First-principles data

RhPdAl2 [P4/mmm]
functional: r2SCAN
B_0: 189 GPa

C11b Zr2Pd
functional: r2SCAN
B_0: 130 GPa